Crystal; Symmetry; Functional; Remark; Result
Ag2AsGaO4; P-3m1; DFT-PBEsol; -; "shear modulus (Hill average) 36.56 GPa; Young's modulus (Hill average) 100.5 GPa; elastic constant C11 179.7 GPa; elastic constant C12 76.97 GPa; elastic constant C13 99.17 GPa"
BiSb3S4Te2; Cm; rVV10; -; "shear modulus (Hill average) 20.71 GPa; Young's modulus (Hill average) 52.14 GPa; highest zone-centre vibration of the computed cell 236.6 cm⁻¹; Poisson's ratio (Hill average) 0.259"
Pd5Pt; P4/mmm; EAM (force field); -; "shear modulus (Hill average) 55.76 GPa; Young's modulus (Hill average) 154.0 GPa; elastic constant C11 309.6 GPa; elastic constant C12 150.6 GPa; elastic constant C13 191.4 GPa; elastic constant C33 255.7 GPa"
AlInN2; P-4m2; PET-OMAD-S (machine-learned potential); -; "shear modulus (Hill average) 69.18 GPa; Young's modulus (Hill average) 181.8 GPa; highest zone-centre vibration of the computed cell 642.5 cm⁻¹; Poisson's ratio (Hill average) 0.314; longitudinal speed of sound in a polycrystal 6.803 km/s; transverse speed of sound in a polycrystal 3.544 km/s"
HgSn2ZnSe4; C2/m; DFT-PBEsol; -; "shear modulus (Hill average) 16.36 GPa; Young's modulus (Hill average) 44.85 GPa; Poisson's ratio (Hill average) 0.370; longitudinal speed of sound in a polycrystal 3.298 km/s; transverse speed of sound in a polycrystal 1.496 km/s; elastic Debye temperature 175.9 K"
Sn2GeSi; Fmm2; PET-MAD-S 1.6 (machine-learned potential); -; "shear modulus (Hill average) 23.20 GPa; Young's modulus (Hill average) 60.37 GPa; Poisson's ratio (Hill average) 0.301; Vickers hardness (empirical estimate) 3.503 GPa; longitudinal speed of sound in a polycrystal 4.138 km/s; transverse speed of sound in a polycrystal 2.207 km/s"
LaZrPd2Sb2; P-3m1; DFT-PBEsol; -; "shear modulus (Hill average) 39.79 GPa; Young's modulus (Hill average) 105.8 GPa; elastic constant C11 197.3 GPa; elastic constant C12 86.24 GPa; elastic constant C13 69.97 GPa; elastic constant C33 120.2 GPa"
Ga4B2As5Sb; P3m1; PET-MAD-S 1.6 (machine-learned potential); -; "shear modulus (Hill average) 53.87 GPa; Young's modulus (Hill average) 131.2 GPa; elastic constant C11 150.4 GPa; elastic constant C12 46.18 GPa; elastic constant C13 27.51 GPa; elastic constant C33 194.3 GPa"
Cd2Hg3Te5; R3m; SevenNet-l3i5 (machine-learned potential); -; "shear modulus (Hill average) 11.96 GPa; Young's modulus (Hill average) 32.12 GPa; elastic constant C11 53.51 GPa; elastic constant C12 25.77 GPa; elastic constant C13 22.56 GPa; elastic constant C33 57.88 GPa"
ZrNiCu4; F-43m; EAM (force field); -; "shear modulus (Hill average) 54.60 GPa; Young's modulus (Hill average) 144.6 GPa; elastic constant C11 194.8 GPa; elastic constant C12 108.2 GPa; elastic constant C44 63.73 GPa; Poisson's ratio (Hill average) 0.324"
ZrV5W2; I4/mmm; PET-MAD-S 1.6 (machine-learned potential); -; "shear modulus (Hill average) 46.10 GPa; Young's modulus (Hill average) 126.8 GPa; elastic constant C11 241.8 GPa; elastic constant C12 129.1 GPa; elastic constant C13 135.5 GPa; elastic constant C33 242.9 GPa"
CdIn2PbAs4; I-42m; DFT-PBEsol; -; "shear modulus (Hill average) 22.60 GPa; Young's modulus (Hill average) 59.23 GPa; elastic constant C11 70.93 GPa; elastic constant C12 43.09 GPa; elastic constant C13 42.40 GPa; elastic constant C33 71.60 GPa"
Ta2V2WFe; P4mm; PET-OMat-S (machine-learned potential); -; "shear modulus (Hill average) 63.52 GPa; Young's modulus (Hill average) 172.8 GPa; elastic constant C11 306.0 GPa; elastic constant C12 163.5 GPa; elastic constant C13 151.2 GPa; elastic constant C33 310.3 GPa"
Ti2TaNi; P4/mmm; PET-OMat-S (machine-learned potential); -; "shear modulus (Hill average) 50.97 GPa; Young's modulus (Hill average) 137.4 GPa; elastic constant C11 223.5 GPa; elastic constant C12 98.65 GPa; elastic constant C13 132.5 GPa; elastic constant C33 177.6 GPa"
LiTaIrIn; F-43m; PET-OMat-S (machine-learned potential); -; "shear modulus (Hill average) 73.60 GPa; Young's modulus (Hill average) 192.3 GPa; elastic constant C11 228.3 GPa; elastic constant C12 133.8 GPa; elastic constant C44 99.10 GPa; Poisson's ratio (Hill average) 0.306"
CaMgAgEu; F-43m; PET-OMat-S (machine-learned potential); not the ground state; "shear modulus (Hill average) 13.67 GPa; Young's modulus (Hill average) 35.36 GPa; elastic constant C11 38.82 GPa; elastic constant C12 23.34 GPa; elastic constant C44 20.01 GPa; Poisson's ratio (Hill average) 0.293"
TaWCo4; Cmmm; EAM (force field); doubtful: it relaxed to a cell whose proportions differ from the given one's by over 8%; "shear modulus (Hill average) 48.81 GPa; Young's modulus (Hill average) 134.8 GPa; Poisson's ratio (Hill average) 0.381; longitudinal speed of sound in a polycrystal 4.440 km/s; transverse speed of sound in a polycrystal 1.947 km/s; elastic Debye temperature 279.0 K"
Ba2AlNbO6; Fm-3m; PET-OMAD-S (machine-learned potential); -; "shear modulus (Hill average) 96.29 GPa; Young's modulus (Hill average) 241.6 GPa; elastic constant C11 257.2 GPa; elastic constant C12 117.6 GPa; elastic constant C44 119.4 GPa; highest zone-centre vibration of the computed cell 746.9 cm⁻¹"
ReAlPb; I4mm; SOGGA; -; "shear modulus (Hill average) 101.8 GPa; Young's modulus (Hill average) 249.1 GPa; elastic constant C11 280.8 GPa; elastic constant C12 113.0 GPa; elastic constant C13 94.40 GPa; elastic constant C33 204.5 GPa"
FrLuSe2; R-3m; PET-MAD-S 1.6 (machine-learned potential); -; "shear modulus (Hill average) 20.15 GPa; Young's modulus (Hill average) 50.46 GPa; elastic constant C11 66.46 GPa; elastic constant C12 17.66 GPa; elastic constant C13 16.72 GPa; elastic constant C33 69.87 GPa"
chalcopyrite MgSiSb2; -; PET-OMAD-S (machine-learned potential); -; "shear modulus (Hill average) 17.27 GPa; Young's modulus (Hill average) 45.96 GPa; elastic constant C11 66.24 GPa; elastic constant C12 38.30 GPa; elastic constant C13 37.95 GPa; elastic constant C33 51.27 GPa"
LaScCS; R3m; PET-OMat-S (machine-learned potential); -; "shear modulus (Hill average) 40.83 GPa; Young's modulus (Hill average) 107.3 GPa; elastic constant C11 135.7 GPa; elastic constant C12 86.77 GPa; elastic constant C13 62.60 GPa; elastic constant C33 173.7 GPa"
Na2PbBr4; Cmmm; PET-OMAD-S (machine-learned potential); -; "shear modulus (Hill average) 6.37 GPa; Young's modulus (Hill average) 16.32 GPa; Poisson's ratio (Hill average) 0.280; longitudinal speed of sound in a polycrystal 2.184 km/s; transverse speed of sound in a polycrystal 1.207 km/s; elastic Debye temperature 127.4 K"
TePBr; P3m1; PET-OMat-S+D3(BJ) (machine-learned potential); -; "shear modulus (Hill average) 14.95 GPa; Young's modulus (Hill average) 38.80 GPa; elastic constant C11 68.67 GPa; elastic constant C12 27.94 GPa; elastic constant C13 16.89 GPa; elastic constant C33 40.61 GPa"
Mg2Pd3Si; R-3m; SevenNet-l3i5 (machine-learned potential); -; "shear modulus (Hill average) 43.54 GPa; Young's modulus (Hill average) 116.4 GPa; elastic constant C11 176.0 GPa; elastic constant C12 78.16 GPa; elastic constant C13 83.78 GPa; elastic constant C33 234.3 GPa"
Cd3SnS4; P4/mmm; PET-OMAD-S (machine-learned potential); -; "shear modulus (Hill average) 31.38 GPa; Young's modulus (Hill average) 82.17 GPa; elastic constant C11 108.4 GPa; elastic constant C12 60.19 GPa; elastic constant C13 43.44 GPa; elastic constant C33 135.7 GPa"
KAgSiF6; P312; DFT-PBEsol; -; "shear modulus (Hill average) 9.02 GPa; Young's modulus (Hill average) 24.23 GPa; elastic constant C11 59.04 GPa; elastic constant C12 44.68 GPa; elastic constant C13 12.45 GPa"
Hg4SSe3; P-4m2; DFT-PBEsol; -; "shear modulus (Hill average) 14.47 GPa; Young's modulus (Hill average) 39.83 GPa; elastic constant C11 78.82 GPa; elastic constant C12 33.49 GPa; elastic constant C13 48.21 GPa; elastic constant C33 63.26 GPa"
Zr4PdAu; P4/mmm; PET-OMat-S (machine-learned potential); -; "shear modulus (Hill average) 39.30 GPa; Young's modulus (Hill average) 105.8 GPa; elastic constant C11 172.7 GPa; elastic constant C12 75.87 GPa; elastic constant C13 102.8 GPa; elastic constant C33 124.7 GPa"
HfZr4Ag; P4/mmm; PET-OMAD-S (machine-learned potential); -; "shear modulus (Hill average) 21.69 GPa; Young's modulus (Hill average) 60.41 GPa; elastic constant C11 126.3 GPa; elastic constant C12 60.52 GPa; elastic constant C13 92.53 GPa; elastic constant C33 101.7 GPa"
TaTi2W3; Amm2; PET-OMAD-S (machine-learned potential); -; "shear modulus (Hill average) 50.35 GPa; Young's modulus (Hill average) 138.9 GPa; Poisson's ratio (Hill average) 0.380; longitudinal speed of sound in a polycrystal 4.260 km/s; transverse speed of sound in a polycrystal 1.876 km/s; elastic Debye temperature 250.1 K"
NbRuMo2; P4/mmm; PET-OMAD-S (machine-learned potential); -; "shear modulus (Hill average) 76.92 GPa; Young's modulus (Hill average) 209.0 GPa; elastic constant C11 353.7 GPa; elastic constant C12 190.2 GPa; elastic constant C13 196.1 GPa; elastic constant C33 342.2 GPa"